Simulation summary

Q: What does SCAN+rVV10 give for the point defect Co_Cu in Ag7Cu [Fm-3m, #225] (1 in 4)?
A: The DOS near E_F (about ±0.4 eV) is 0.357 states/eV per atom, the degree of spin polarisation around E_F is -28.02 %, the net spin magnetic moment per cell is 1.846 μ_B and the maximum atom-resolved spin moment is 1.986 μ_B.

Q: What does r2SCAN meta-GGA give for the neutral point defect V_Ba in Ba2SrZn2Ga2 [R-3m, #166] (28-atom cell)?
A: The DOS near E_F (about ±0.4 eV) is 0.786 states/eV per atom.